| Crystal | System | Method | Remark | Result |
|---|---|---|---|---|
| amorphous Al$_2$O$_3$ film on a β-Ga$_2$O$_3$($\bar{2}$01) substrate | Al atom (bonded to 2 F at 1.78 to 1.92 Å and 3 O at 1.78 to 1.83 Å; bonded to the added F; 0.6 Å into the amorphous Al2O3 from the interface) at an O vacancy with added 2 F (charge 0; 0.9 Å into the amorphous Al2O3 from the interface) in a stack | r2SCAN ΔSCF on HSE06 geometries | atoms' shifts narrowly missed their lab check; one small model of the interface; the glass has partly ordered; the frozen core made Al's shifts 12% off in test molecules | change in the same atom's Al 2p binding energy on introducing the defect 0.47 eV |
| amorphous Al2O3 on amorphous In3GaZn2O8 | Al atom (bonded to 4 O at 1.80 to 2.18 Å and 1 S at 2.33 Å; bonded to the added S; 1.5 Å into the amorphous Al2O3 from the interface) at an O vacancy with added S (charge 0; 0.4 Å into the amorphous Al2O3 from the interface) in a stack | r2SCAN ΔSCF on HSE06 geometries | atoms' shifts narrowly missed their lab check; one small model of the interface; includes a wider rearrangement of the stack; the frozen core made Al's shifts 12% off in test molecules | core-level shift (CLS) of Al 2p from its mean binding energy inside the pristine (defect-free) amorphous Al$_2$O$_3$ 0.40 eV |
| m-ZrO$_2$ | complex of a Si substitutional on Zr and an Al substitutional on Zr, charge -1, atom: Al with 6 O at 1.86 to 2.00 Å, part of the defect | r2SCAN ΔSCF | such values missed their lab check, which had only other elements | Al 2p XPS chemical shift vs. Al on the Zr site (q = -1) -0.20 eV; initial-state contribution to the Al 2p core-level shift relative to substitutional Al on the Zr site in charge state -1 -0.24 eV; Al 2p XPS shift due to final-state effects (referenced to aluminum substituting for zirconium in the -1 charge state) 0.04 eV |
| α-Al$_2$O$_3$ | Ag interstitial, charge +1, atom: Al with 6 O at 1.82 to 2.08 Å and 1 Ag at 2.25 Å, 2.3 Å from the defect | HSE06 ΔSCF on r2SCAN geometries | such values missed their lab check, which had only other elements; metastable, as the same atoms form a lower defect | Al 2p core-level binding energy shift from the defect-free crystal 0.69 eV |
| (0001) Al$_{0.25}$Ga$_{0.75}$N capped with Al$_2$O$_3$ | Al atom (bonded to 1 H at 1.69 Å and 4 O at 1.80 to 1.88 Å; bonded to the added H; 1.7 Å into the amorphous Al2O3 from the interface at the Ga face (0001) of Al0.25Ga0.75N) at interstitial H (charge -1; 0.3 Å into the amorphous Al2O3 from the interface at the Ga face (0001) of Al0.25Ga0.75N) in a stack | HSE06 ΔSCF | atoms' shifts narrowly missed their lab check; one small model of the interface; the glass has partly ordered; the frozen core made Al's shifts 12% off in test molecules; includes this model's interface dipole | Al 2p CLS vs. the mean BE in the defect-free Al$_{0.25}$Ga$_{0.75}$N interior 0.05 eV |
| 2H-AlN | complex of a vacant N site and a S substitutional on N, charge -2, atom: Al with 2 N at 2.07 to 2.11 Å, 1 S at 2.34 Å and 3 Al at 2.38 to 2.66 Å, 1.4 Å from the defect | PBEsol ΔSCF on r2SCAN geometries | such values missed their lab check, which had only other elements | Al 2p core-level binding energy shift from the defect-free crystal -2.54 eV |
| monoclinic Ga$_2$O$_3$ | complex of a Li interstitial and an Al substitutional on Ga, charge +1, on the Ga site with 6 O at 1.94 to 2.07 Å, atom: Al with 6 O at 1.87 to 1.99 Å, part of the defect | r2SCAN ΔSCF | such values missed their lab check, which had only other elements | Al 2p XPS chemical shift vs. Al on the Ga site (q = 0) 0.40 eV; initial-state contribution to the Al 2p core-level shift relative to substitutional Al on the Ga site in charge state 0 0.40 eV; Al 2p XPS shift due to final-state effects (referenced to aluminum substituting for gallium in the 0 charge state) 0.00 eV |
| Al2O3 on Si(001) | Al atom (bonded to 4 O at 1.72 to 1.95 Å; 3.6 Å from the defect's centre; 3.0 Å into the amorphous Al2O3 from the interface) at a Si dangling bond (backed by two Si and one O) (charge +1; 0.1 Å into the Si from the interface) in a stack | r2SCAN ΔSCF on HSE06 geometries | atoms' shifts narrowly missed their lab check; one small model of the interface; the frozen core made Al's shifts 12% off in test molecules | change in the same atom's Al 2p binding energy on introducing the defect 1.54 eV |